DFT results

Task: estimate the WC result for ZnLu2Ge2 [No. 71].
Answer: density of states within about 0.2 eV of the Fermi level 0.660 states/eV per atom